DFT results

[r2SCAN meta-GGA] NbGe3 in Cmce, no spin: energy of formation = 0.06 eV/atom
[r2SCAN meta-GGA] NaTaO2 in P63/mmc: energy of formation = -2.44 eV/atom
[r2SCAN meta-GGA] NbPdZn2 in P4/mmm: energy of formation = -0.35 eV/atom
[r2SCAN meta-GGA] Li5Fe4Co2As6 in Pmm2: energy of formation = -0.36 eV/atom
[r2SCAN meta-GGA] Tl2InTaS5 in C2/m: energy of formation = -0.80 eV/atom
[r2SCAN meta-GGA] Co3Rh5 in P6_3/mmc: energy of formation = 0.02 eV/atom
[r2SCAN meta-GGA] Zr2IrSn in P-1: energy of formation = -0.80 eV/atom
[r2SCAN meta-GGA] Mg2Nb3W5 in R-3m: energy of formation = 0.00 eV/atom
[r2SCAN meta-GGA] Ti2VCoZnSi in P4/nmm: energy of formation = -0.34 eV/atom
[r2SCAN meta-GGA] Cu5C2S in P1: energy of formation = -0.03 eV/atom
[r2SCAN meta-GGA] Pa2AlC2 in I4/mmm: energy of formation = -0.51 eV/atom
[r2SCAN meta-GGA] Li4Cd2InVS8 in P2: energy of formation = -1.09 eV/atom